NiSi (nickel monosilicide) in Pnma, substitutional Sn on the Si site (Sn<sub>Si</sub>) by DFT-PBEsol (remark: not checked against measurements) -> E<sub>f</sub> − E<sub>f</sub>,min for Sn sites, Ni-rich limit bounded by zero native defect formation energy 0.00 eV, E<sub>f</sub> − E<sub>f</sub>,min for Sn sites, Si-rich limit bounded by zero native defect formation energy 0.00 eV, E<sub>f</sub> − E<sub>f</sub>,min for Sn sites at mid-range chemical potentials 0.00 eV
TiSi<sub>2</sub> (titanium disilicide) in Fddd, substitutional Sn on the Ti site (Sn<sub>Ti</sub>), axes labelled so that c > b > a by RPBE (remark: not checked against measurements) -> E<sub>f</sub> − E<sub>f</sub>,min for Sn sites, Ti-rich limit bounded by zero native defect formation energy 3.93 eV, E<sub>f</sub> − E<sub>f</sub>,min for Sn sites, Si-rich limit bounded by zero native defect formation energy 0.00 eV, E<sub>f</sub> − E<sub>f</sub>,min for Sn sites at mid-range chemical potentials 1.41 eV
NiAl (nickel monoaluminide) in Pm-3m, substitutional Sn on the Al site (Sn<sub>Al</sub>) by RPBE (remark: not checked against measurements) -> E<sub>f</sub> − E<sub>f</sub>,min for Sn sites, Ni-rich limit bounded by zero native defect formation energy 0.00 eV, E<sub>f</sub> − E<sub>f</sub>,min for Sn sites, Al-rich limit bounded by zero native defect formation energy 0.00 eV, E<sub>f</sub> − E<sub>f</sub>,min for Sn sites at mid-range chemical potentials 0.00 eV